First-principles data

formula	space group	case	method	remark	result
Ca4CdSn2 intermetallic	#166	-	LDA	-	density of electronic states g(E) within roughly 0.2 eV on either side of the Fermi level 0.184 states/eV per atom
titanium niobium silicide Ti3NbSi2	#67	-	OFR2	doubtful: it includes the strain energy of another functional's geometry	total energy with respect to the Fmm2-ordered phase 8.053 meV per atom
perovskite SrVO3	-	+4.5% shear strain between [110] and [001]	PBEsol	-	density of electronic states g(E) within roughly 0.2 eV on either side of the Fermi level 0.322 states/eV per atom
Pt12Ni2Ru intermetallic	#87	-	r²SCAN	doubtful: it includes the strain energy of another functional's geometry	formation energy -0.02 eV atom⁻¹
Co3Ni2Cu2 intermetallic	#160	-	PET-OMat-S (machine-learned potential)	-	C44 64.20 GPa; Hill-averaged Poisson ratio 0.305; longitudinal wave speed cL in a polycrystal 5.592 km/s; transverse wave speed cT in a polycrystalline solid 2.960 km/s; Debye temperature ΘD from the average sound velocity 441.8 K
In4Al3Sb4As3	Imm2	on the lattice of Ga4Al3Sb4As3	HSE12	-	calculated band gap 1.55 eV
rubidium sodium zinc selenide RbNaZnSe2	#15	-	PBEsol	-	hole effective mass mh* harmonically averaged over directions 0.670 m0
carbon diselenide	#136	at 4 GPa	r²SCAN+D3(BJ)	-	calculated band gap 1.42 eV
Sr2Ti2Sb2OF2	#139	-	TPSS	doubtful: it includes the strain energy of another functional's geometry	formation energy -2.28 eV atom⁻¹
HgSbAs	#160	-	r²SCAN+D3(BJ)	-	density of electronic states g(E) within roughly 0.2 eV on either side of the Fermi level 0.167 states/eV per atom; avg. Fermi velocity vF 5.962 10⁵ m/s
La2OSeF2	R-3m	at 12 GPa	r²SCAN	-	volume 16.7 Å3/atom
In2B3N3P2	I-4m2	-	MS-B86bl	doubtful: it includes the strain energy of another functional's geometry	formation energy 0.11 eV atom⁻¹
vanadium lead oxide VPbO2	#166	-	r²SCAN	-	volume 14.5 Å3/atom
InGa5Te3Se3	#8	+1% biaxial strain in the (001) plane	HSE06+D3(BJ)	-	calculated smallest direct gap 1.720 eV
ZrNbInC	P-3m1	-	r²SCAN+SOC	-	volume 17.0 Å3/atom
magnesium iridium oxide Mg3IrO6	#148	-2% biaxial strain in the (0001) plane	PBEsol	-	reflectance at 589 nm 30.01 %; RI at 589 nm 1.652; optical extinction coefficient at a wavelength of 589 nm 1.552; RI at 193 nm 2.030; optical extinction coefficient at a wavelength of 193 nm 1.329